Crystal & Symmetry & Case & Theory & Remark & Result \\
\hline
Ru & P6$_{3}$/mmc & (0001) cleavage with Si replacing Ru atoms at the fracture plane, 1 Si per 4 primitive in-plane unit cells (planar density 3.95 × 10¹⁴ cm⁻²), electrically neutral cell, fracture plane between layers initially 2.13 Å apart & RPBE on rescaled r²SCAN geometries & not checked against measurements; may be of another magnetic state & Griffith work of fracture after relaxation (both fracture surfaces together) 4.30 J m⁻² \\
Si & Fd-3m & cleavage on the (111) plane, cut between atomic planes 2.36 Å apart & PBEsol on rescaled r²SCAN geometries & not checked against measurements & work of cleavage into two relaxed (1×1) surfaces 3.27 J m⁻²; sum of the unrelaxed surface energies of the two cleavage faces (γ$_{1}$ + γ$_{2}$) 3.32 J m⁻²; maximum traction under rigid separation (estimated at the r2SCAN peak-traction opening) 21.4 GPa \\
Si$_{3}$N$_{4}$ & P6$_{3}$/m & cleavage fracture on (11$\bar{2}$0) planes, beta-Si$_{3}$N$_{4}$ lattice, parted within an atomic layer whose atoms are distributed over the two halves, each ending in N & PBEsol on rescaled r²SCAN geometries & not checked against measurements & work of cleavage into two relaxed (1×1) surfaces 4.05 J m⁻² \\
TaN & P$\bar{6}$m2 & cleavage fracture on (11$\bar{2}$0) planes, WC structure, interlayer spacing of 1.47 Å at the cut, mixed Ta/N termination on both faces & RPBE on rescaled r²SCAN geometries & not checked against measurements & work of cleavage into two relaxed (1×1) surfaces 5.66 J m⁻²; sum of the unrelaxed surface energies of the two cleavage faces (γ$_{1}$ + γ$_{2}$) 6.74 J m⁻²; maximum traction under rigid separation (estimated at the r2SCAN peak-traction opening) 59.1 GPa \\
Al & Fm$\bar{3}$m & (111) cleavage with P replacing Al atoms at the fracture plane, 1 P per 4 primitive in-plane unit cells (planar density 3.63 × 10¹⁴ cm⁻²), electrically neutral cell, fracture plane between layers initially 2.30 Å apart & RPBE on rescaled r²SCAN geometries & not checked against measurements & Griffith work of fracture after relaxation (both fracture surfaces together) 1.041 J m⁻² \\
MgO & Fm-3m & cleavage on the (100) plane, cut between atomic planes 2.10 Å apart, with Mg and O outermost on both sides & PBEsol on rescaled r²SCAN geometries & not checked against measurements & work of cleavage into two relaxed (1×1) surfaces 2.05 J m⁻²; sum of the unrelaxed surface energies of the two cleavage faces (γ$_{1}$ + γ$_{2}$) 2.09 J m⁻²; maximum traction under rigid separation (estimated at the r2SCAN peak-traction opening) 18.7 GPa \\
RuSi & Pm$\bar{3}$m & cleavage fracture on (111) planes, complementary Ru- and Si-terminated surfaces, initial interplanar distance 0.84 Å at the cleavage plane & PBEsol on rescaled r²SCAN geometries & not checked against measurements & work of cleavage into two relaxed (1×1) surfaces 4.72 J m⁻²; sum of the unrelaxed surface energies of the two cleavage faces (γ$_{1}$ + γ$_{2}$) 5.28 J m⁻²; maximum traction under rigid separation (estimated at the r2SCAN peak-traction opening) 33.4 GPa \\
SiC & F$\bar{4}$3m & cleavage fracture on (110) planes, interlayer spacing 1.54 Å at the cut, mixed Si/C termination on both faces & r²SCAN & not checked against measurements & work of cleavage into two relaxed (1×1) surfaces 6.40 J m⁻²; sum of the unrelaxed surface energies of the two cleavage faces (γ$_{1}$ + γ$_{2}$) 8.13 J m⁻²; σ$_{max}$ of the rigid traction–separation curve 57.9 GPa; displacement jump at peak traction 0.6 Å; unrelaxed cleavage energy per broken bond 3.40 eV \\